| compound | system | functional | remark | binding energy (positive if bound) relative to 2 separate atoms of interstitial H 6.8 Å into the 4H-SiC (Fermi level at the CBM of 4H-SiC) [eV] |
|---|---|---|---|---|
| a Si vacancy with added 2 H near the interface of nitrided SiO2 on 4H-SiC(11-20) | 2.2 Å into the 4H-SiC from interface 1 | r2SCAN | one site in one model; a nearby site is lower; a lower state of another sort isn't counted; not checked against measurements | 6.19 |